Calculated properties

Q: What does r2SCAN on r2SCAN+rVV10 geometries give for a surface Hf atom (bonded to 5 O, and to Cl of the adsorbate; 0.7 Å below the adsorbate-free surface's top heavy atom) beside reacted TaCl5 (split into Cl4Ta (on Hf and O) and Cl (on Hf)) on bare m-HfO2(001) surface (coverage 0.95 × 10¹⁴ cm⁻²) (remark: the surface is metastable, as it has a lower form; other products may be lower)?
A: The Bader charge of Hf (ground state) is 2.59 e and the Bader charge of Hf (with the core hole, counting its charge) is 2.71 e.

Q: What does r2SCAN give for interstitially incorporated Hf in amorphous MoN (largest interstitial voids as initial sites, relaxed, arithmetic mean over sites) (remark: a learned potential made the glass)?
A: The Bader charge of Hf (at the easiest hop's saddle) is 2.10 e, the Bader volume of Hf (at the easiest hop's saddle) is 11.7 Å³, the magnetic moment of Hf (at the easiest hop's saddle) is 0 μB and the distance from Hf to its nearest atom (at the easiest hop's saddle) is 2.08 Å.

Q: What does r2SCAN give for the N(O)–La(Hf) pair in hafnium zirconate in Pc (polar orthorhombic phase, Hf and Zr in alternate (001) planes, charge 0, on the O site with 2 Hf at 2.12 to 2.24 Å and 2 Zr at 2.15 to 2.26 Å, atom: Hf with 6 O at 2.00 to 2.24 Å and 1 N at 2.14 Å, 2.1 Å from the defect)?
A: The Bader charge of Hf (ground state) is 2.58 e and the change in the Bader charge of Hf (from the perfect crystal) is -0.08 e.

Task: estimate the r2SCAN result for a single Hf atom inserted into an amorphous SiN:H network with 20 at.% H (0 charge state, average over supercells) (remark: the glass is a bond-switching model; a saddle is unconfirmed; charge or spin leaves the guest in some cells; an electronic state is unsure).
Answer: Bader charge of Hf (at the transition state of migration) 2.09 e, net spin moment (at the transition state of migration) 0.0 μB, distance from Hf to its nearest atom (at the transition state of migration) 1.79 Å and strain energy of the glass (at the transition state of migration) 10.81 eV

Task: estimate the r2SCAN result for Hf(Rh) in rhodium monosilicide in Pnma.
Answer: Bader charge of Hf 1.64 e, magnetic moment of Hf 0 μB, relaxation volume 9.9 Å³, shortest Hf-Si distance 2.62 Å and shortest Hf-Rh distance 2.78 Å

Task: estimate the r2SCAN result for (100) cleavage with Hf replacing Cu atoms at the fracture plane in copper in Fm-3m (3.92 Hf atoms/nm² (1 per 4 primitive surface cells), charge-neutral supercell, cleaved between atomic layers 1.79 Å apart, Hf on the relaxed cleavage surface).
Answer: Bader charge of Hf 1.41 e, shortest Hf-Cu distance 2.567 Å and height of Hf above the outermost host atom 0.30 Å

Q: What does r2SCAN give for a Hf atom (bonded to 6 O at 2.00 to 2.28 Å; 2.1 Å from the defect's centre; 2.8 Å into the orthorhombic Hf0.5Zr0.5O2 from the electrode's outer plane that the polarization points towards) at an O vacancy (3.9 Å into the orthorhombic Hf0.5Zr0.5O2 from the electrode's outer plane that the polarization points towards) in a stack of TiN(111)–orthorhombic Hf0.5Zr0.5O2–TiN(111) sandwich structure with its oxygen content raised by 5.6 atoms/nm² (remark: one small model of the interface; the oxide has a head-to-head domain wall)?
A: The Bader charge of Hf (ground state) is 2.32 e and the gain of electrons on the atom with a core hole (in the bands within about 1 eV of the Fermi level) is 0.53.

Q: What does r2SCAN give for the V(O)–Hf(Zr) pair in monoclinic zirconium(IV) oxide in P2_1/c (charge +2, on the O site with 3 Zr at 2.05 to 2.16 Å, atom: Hf with 6 O at 2.02 to 2.14 Å, part of the defect)?
A: The Bader charge of Hf (ground state) is 2.61 e.

Q: What does r2SCAN on r2SCAN+rVV10 geometries give for a Hf atom (bonded to 4 N, and to N of the surface) of intact adsorbed Hf(NMe2)4 on uncovered, distorted (100) face of TaN in its cubic phase (coverage 0.65 × 10¹⁴ cm⁻²) (remark: the thin slab distorts; the surface is metastable, as it has a lower form)?
A: The Bader charge of Hf (ground state) is 2.30 e, the Bader charge of Hf (with the core hole, counting its charge) is 2.06 e and the adsorbate's gain of Bader electrons with the core hole (which overstates the charge transfer) is 1.06.